Simulation summary

[PBEsol ΔSCF on r²SCAN+rVV10 geometries] clean m-HfO2(001), surface Hf atom (bonded to 6 O, and to O of the adsorbate; 1.1 Å below the adsorbate-free surface's top heavy atom) beside reacted acetylacetone (enol) (split into C5H7O2 (on Hf) and H (on O)), coverage 0.95 × 10¹⁴ cm⁻² (remark: its lab check passed, but had no case like this; the surface is metastable, as it has a lower form; its calibration, in a metal, may not carry over; other products may be lower; less sure for a transition metal in a compound): core-level Hf 4f7/2 binding energy (from the vacuum level of the adsorbate-free surface, calibrated to one measured line) = 21.72 eV
[DFT-LDA] Sc-doped polar orthorhombic ZrO2 (Pca2₁) with Sc on 12.5% of cation sites and charge-compensating vacancies on 3.12% of O sites, 0 GPa, Zr28Sc4O62 quasirandom supercell, single configuration, single domain, 1-axis on the long axis, 3-axis on the polarization vector as defined from cubic fluorite (remark: not checked against measurements; the polar phase is strongly distorted): piezoelectric constant d31 = 19.1 pm/V, piezoelectric constant d32 = -9.4 pm/V, piezoelectric constant d15 = 8.4 pm/V, piezoelectric constant d24 = 22.2 pm/V
[HSE06 + Boltzmann transport with a constant mean free path] AlB2-type lutetium diboride, r2SCAN-relaxed structure (remark: not checked against measurements): transverse orbital magnetoresistance Δρ/ρ (averaged over three axes, with field times mean free path at 100 T nm) = 0.30 %, transverse orbital magnetoresistance Δρ/ρ (averaged over three axes, with field times mean free path at 1000 T nm) = 16 %, longitudinal orbital magnetoresistance Δρ/ρ (averaged over three axes, with field times mean free path at 100 T nm) = 0.090 %, longitudinal orbital magnetoresistance Δρ/ρ (averaged over three axes, with field times mean free path at 1000 T nm) = 6.1 %
[r²SCAN] amorphous mixed oxide of indium, gallium and zinc in the atomic proportions 4:1:1, O atom (bonded to 3 In and 1 Ga; 2.83 Å from the defect) at an O vacancy (charge +2; the missing O was bonded to 3 In and 1 Zn; nearest metals In at 2.4 Å, In at 2.4 Å, In at 2.5 Å, Zn at 2.5 Å and Zn at 3.2 Å) (remark: such values missed their lab check; a learned potential made the glass): quadrupole coupling C_Q of ¹⁷O = -2.73 MHz, field-gradient asymmetry η = 0.77
[ωB97M-V//ωB97X-D3(BJ)] gas-phase dissociative electron attachment e⁻ + TiCl(OEt) → TiCl + OEt⁻ (remark: not checked against measurements): thermochemical threshold energy at 0 K = 3.18 eV
[PBE0-D3(BJ)//ωB97X-D3(BJ)] MnBr(CO)5 → MnBr(CO)4 + CO (gas phase) (remark: not checked against measurements): bond dissociation energy at 0 K = 1.28 eV
[HSE06 on r²SCAN geometries] amorphous InGaZnO4 with a low mass density of 5.53 g cm⁻³, In atom (bonded to 5 O at 2.04 to 2.34 Å), defect-free, melt-quenched sample 2 (remark: such values missed their lab check, which had only other elements; a learned potential made the glass; the sign means little, as η is near 1): quadrupole coupling C_Q of ¹¹⁵In = -284 MHz
[ωB97X-D3(BJ)] gaseous CF3CF=CH2, name: 2,3,3,3-tetrafluoropropene: zero-point energy = 1.360 eV
[r²SCAN] amorphous mixed oxide of indium, gallium and zinc in the atomic proportions 1:2:1, Zn atom (bonded to 5 O; to 4 O without the defect; 3.62 Å from the defect) at an O vacancy holding two H (charge 0; as two H on metals; the missing O was bonded to 1 In, 2 Ga and 1 Zn; nearest metals Ga at 1.8 Å, Ga at 2.1 Å, In at 2.1 Å, Zn at 2.6 Å and Zn at 3.6 Å) (remark: such values missed their lab check; a learned potential made the glass; the sign means little, as η is near 1): quadrupole coupling C_Q of ⁶⁷Zn = -22.2 MHz, field-gradient asymmetry η = 0.95
[r²SCAN+rVV10] antipolar orthorhombic (Pbca) Hf0.5Zr0.5O2 with Al on 6.25% of the cation sites and compensating vacancies on 1.56% of the O sites, clamped to the polar phase's (001) plane at -1% biaxial strain, in its own lowest orientation, one quasi-random Hf15Zr15Al2O63 cell: volume per cation site = 32.72 Å³, mean in-plane stress (positive if tensile) = -2.5 GPa
[CCSD(T)//ωB97X-D3(BJ)] gaseous OBr2, name: oxygen dibromide: adiabatic ionization energy = 10.19 eV
[LAK] SnMo6S8 (space group R-3), r2SCAN-relaxed structure: product ρλ of resistivity and mean free path (constant mean free path, along a) = 37.5 ×10⁻¹⁶ Ω m², product ρλ of resistivity and mean free path (constant mean free path, along c) = 25.8 ×10⁻¹⁶ Ω m², product ρλ of resistivity and mean free path (constant mean free path, from the conductivity's mean over directions) = 32.6 ×10⁻¹⁶ Ω m²